{"compound": "CuIr₄Fe₃", "space_group": "P4/mmm", "method": "WC", "remark": "not the ground state", "electronic density of states near the Fermi level (within about 0.4 eV) [states/eV per atom]": 1.122, "spin polarization near the Fermi level [%]": -9.24, "highest spin magnetic moment among all atomic sites [μ_B]": 2.416}